Calculated properties

We ran LAK on r²SCAN geometries on an O vacancy holding two H (charge +1; as two H on metals; the missing O was bonded to 2 Ga and 2 Zn; nearest metals Ga at 1.8 Å, Zn at 2.1 Å, Ga at 2.7 Å, Zn at 3.0 Å and Zn at 3.6 Å) in amorphous InGaZnO4 of low density (5.24 g/cm³) (remark: not checked against measurements; a learned potential made the glass; the structure isn't a minimum in HSE06; this form is never the stable one in HSE06) and found that its second-moment width √M2 of the full In, Ga and H ESR hyperfine envelope is 16.1 mT, its standard deviation of the full EPR spectrum due to In, Ga and H hyperfine splittings excluding the largest-contributing nucleus is 7.8 mT and its spin participation number divided by the number of atoms in the cell (N ≈ 170) is 0.037.